DFT results

We ran r²SCAN on an O atom (bonded to 3 In and 1 Zn at 2.01 to 2.23 Å) in amorphous In-Ga-Zn oxide (In:Ga:Zn = 2:1:3) (defect-free, quenched sample 1) (remark: such values missed their lab check; a learned potential made the glass) and found that its quadrupole coupling C_Q of ¹⁷O is -1.01 MHz and its field-gradient asymmetry η is 0.62.
We ran r2SCAN-D4//PBE0-D3(BJ) on the gas-phase reaction Al(hfac)(CH3)2 → Al(CH3)2 + hfac (hfac: hexafluoroacetylacetonate) (remark: not checked against measurements) and found that its reaction enthalpy at 298 K is 571.6 kJ/mol.